First-principles data

[HSE06 hybrid DFT] monoclinic hafnium(IV) oxide, Al–Al complex (Al_Hf–Al_Hf), spin state with total moment 2 μB for defect charge +2 and 1 μB for defect charge +1 (remark: the same atoms are lower as another defect; the host also self-traps holes; from an extrapolated curve; such barriers missed their lab check, and real ones can be far lower): classical capture barrier from the configuration-coordinate curves (hole capture at charge +1) = 0.18 eV, Marcus capture barrier (hole capture at charge +1) = 0.18 eV
[r2SCAN ΔSCF] amorphous Al2O3 between TaN(001) electrodes, Al atom (bonded to 5 O at 1.76 to 2.12 Å; 5.0 Å into the amorphous Al2O3 from the electrode's outer plane) in a stack (remark: atoms' shifts narrowly missed their lab check; one small model of the interface; the stack has a lower, rebuilt form; the shift's zero is unsure by a few tenths of an eV; the frozen core made Al's shifts 12% off in test molecules): core-level Al 2p binding-energy shift (relative to the mean line 3 to 5.5 Å from the metal in the amorphous Al2O3) = 0.32 eV
[DD-PBE0 on HSE06 geometries] zinc blende gallium monoarsenide, O–Sn complex (O_As–Sn_Ga), charge +1, spin 1/2, about C3v symmetry, nucleus: Ga with 4 As at 2.45 to 2.46 Å, 8.11 Å from the atom with the most spin, mean of 3 alike (remark: this charge is never the stable one; the isotropic part lacks core polarization): isotropic ⁶⁹Ga hyperfine coupling a = 11.2 MHz, axial ⁶⁹Ga hyperfine coupling b (A∥ = a + 2b) = 1.63 MHz
[LAK on r2SCAN geometries] indium gallium oxide (amorphous, 2 In per 1 Ga), In atom (with a share of the trapped electrons; neighbours O at 2.18, 2.18, 2.18 and 2.21 Å; nearest metal In at 2.82 Å; 1.88 Å from the defect) at an O vacancy with one H 2.6 Å away (charge -1; as H on metal; the missing O was bonded to 2 In and 1 Ga; the metals nearest to the vacant site are In at 1.4 Å, In at 1.9 Å, Ga at 2.2 Å, In at 3.4 Å and In at 3.4 Å) (remark: such values missed their lab check, which had only other elements; a learned potential made the glass; metals trap two of the electrons, and in HSE06 such forms are almost never as stable as charge +1): quadrupole coupling C_Q of ¹¹⁵In = 285 MHz, field-gradient asymmetry η = 0.76
[RPBE//rev-vdW-DF2] the reaction H2O* → OH* + H* on Ir(111) precovered with 1.9 (EtCp) per nm², 1.61 nm² cell: activation barrier from the adsorbed reactant = 1.00 eV, reverse activation barrier from the separately adsorbed products = 0.86 eV, energy of the transition state relative to the gas-phase reactant = 1.01 eV
[r2SCAN+rVV10] In_6 cluster supported on a MoTe2 monolayer, without surface reaction (remark: this method missed its lab check): energy of the heaped or upright form less the flat-lying form = 0.10 eV
[ωB97M-V//ωB97X-D3(BJ)] post-reactive complex in the gas-phase abstraction reaction of F atoms with Si(OCH3)4 to give Si(OCH2)(OCH3)3 and HF, total electron spin 1/2 (remark: not checked against measurements): enthalpy at 298 K relative to the separated reactants = -191.3 kJ/mol
[r2SCAN on r2SCAN+rVV10 geometries] Ru(0001), with a quarter layer of O in hcp hollows (2×2), surface Ru atom (bonded to O and 9 Ru, and to Br of the adsorbate; 1.1 Å below the adsorbate-free surface's top heavy atom; one of 3 alike) beside reacted TiBr4 (split into Br3Ti (on O and Ru) and Br (on Ru)), coverage 0.99 per nm² (remark: other products may be lower): Bader charge of Ru (ground state) = 0.31 e, Bader charge of Ru (with the core hole, counting its charge) = -0.01 e, range of the initial-state Ru 3d5/2 shifts over the like atoms (highest less lowest) = 0.18 eV
[r2SCAN meta-GGA] InAs (F-43m) with Sb on 3.12% of the As sites (5.6×10²⁰ cm⁻³), periodic array of neutral dopants, at the undoped r2SCAN+rVV10 lattice, no spin-orbit coupling (remark: not checked against measurements): dopant scattering potential for electrons (rms matrix element times cell volume, between states 0.90 Å⁻¹ apart and 1.27 eV from the band edge) = 61 eV Å³
[DFT (PBEsol)] α-cristobalite SiO2(101) slab bearing 4.9 single silanols (≡Si-OH) per square nanometer of surface, band of the rock of CH3 bonded to C (mixed with the skeletal bend at N bonded to two C and Hf; the 7th highest in wavenumber of 7 such; one mode per cell) at the reacting site after the step O-H* + Hf(NEt2)4 → O-Hf(NEt2)3* + HNEt2, 1.6 nm² supercell (remark: not checked against measurements; the product may have lower forms; less sure, as it couples to atoms that were held; rough, from few k-points): infrared intensity (per cell, summed over both in-plane directions) = 9.1 km/mol
[PBEsol on HSE06 geometries] diamond cubic elemental silicon [Fd-3m, No. 227], Au–In complex (Au_Si–In_Si), +1 charge state, S = 1/2, symmetry close to Cs: net spin on all the Au atoms = 0.11 electrons, net spin on all the In atoms = 0.02 electrons, net spin on all the Si atoms = 0.88 electrons
[DFT (PBEsol)] magnesium- and hafnium-codoped wurtzite AlN, with 8.33% and 8.33% of cation sites occupied, respectively, (0001) film, equibiaxial strain -3%, one SQS realization (Al40Mg4Hf4N48), lowest unconstrained path found for polarization switching in 48 f.u. (remark: not checked against measurements): switching barrier = 92.1 meV per formula unit